Calculated properties

Q: What does SCAN give for rhombohedral HgZn$_{4}$S$_{4}$Se [#160] (remark: doubtful: it includes the strain energy of another functional's geometry)?
A: The formation energy per atom is -0.7 eV/atom.

Task: estimate the DFT-r2SCAN result for trigonal Mg$_{3}$Zn$_{3}$Se$_{4}$Te$_{2}$ [#156].
Answer: lowest optical phonon frequency at Γ (imaginary shown as negative) 24.72 1/cm

Q: What does r2SCAN+D3(BJ)-ATM give for tetragonal SrLiO$_{2}$ [#123] (remark: doubtful)?
A: The c-axis unscreened plasma energy is 0.681 eV and the ρ × λ parallel to the c axis is 133.9 10⁻¹⁶ Ω m².

Q: What does HISS give for trigonal HfPt$_{2}$S$_{5}$Se [#156]?
A: The computed minimum direct band gap is 1.948 eV.